[rev-vdW-DF2] Si(001)-(2×1):H surface (termination intact outside the sites involved), band of the Si-Cl stretch of Cl bonded to Si (mixed with the antisymmetric Si-C stretch of C bonded to four Si; 2 modes per cell) at the reacting site after the step SiH2Cl2(g) → SiH2Cl* + Cl* (at the two atoms of one dimer (bare Si and bare C)), 2.4 nm² cell (remark: not checked against measurements; the product may have lower forms; less sure, as it couples to atoms that were held): IR intensity per cell with the field normal to the surface = 20 km/mol